DFT results

When an additional tantalum atom in the amorphous W4N matrix (geometry-optimized from the largest cavities, site average) is calculated with PBEsol on r2SCAN geometries (remark: not checked against measurements; a learned potential made the glass), the formation energy with μ_Ta = E(bulk Ta) is 0.18 eV.
We ran r2SCAN+rVV10 on one CH4 molecule in SiO2 with an amorphous structure (most stable site in a single supercell, center 3.51 Å from the nearest unperturbed host atom, shortest guest–host distance d(H–O) = 2.87 Å) (remark: not checked against measurements; a learned potential made the glass) and found that its ΔE_sol (free gas → dissolved state, negative if exothermic) is -0.38 eV and its zero-point vibrational energy (ZPVE) correction to the solution energy is 0.03 eV.